Simulation summary

Formula, Symmetry, Functional, Formation energy [eV/atom]
Cu1 In5 S2 Se6, R3m, PBEsol, -0.48
Li₂AlGaTe₄ (lithium aluminum gallium telluride), Pc, GAM, -0.43
HgScAu, P-62m, r²SCAN+SOC, -0.66
Al4 As3 Sb1, I2₁2₁2₁, vdW-DF3-opt2, -0.41